Calculated properties

| formula | system | method | remark | Hf 4f7/2 XPS peak position on a binding-energy scale zeroed at the adsorbate-free surface's vacuum level and calibrated with one measured line [eV] |
|---|---|---|---|---|
| hydroxylated monoclinic HfO2(-111), with 2.3 terminal OH and 2.3 bridging OH per nm² | surface Hf atom (bonded to 6 O, and to N of the adsorbate; 1.8 Å below the adsorbate-free surface's top heavy atom; one of 2 alike) beside reacted Hf(NMe2)4 (split into C6H18HfN3 (on Hf and O) and C2H7N (with H from the slab, with no bond to the surface)), coverage 0.76 per nm² | HSE06 ΔSCF on r²SCAN+rVV10 geometries | its lab check passed, but had no case like this; its calibration, in a metal, may not carry over; other products may be lower; less sure for a transition metal in a compound | 21.30 |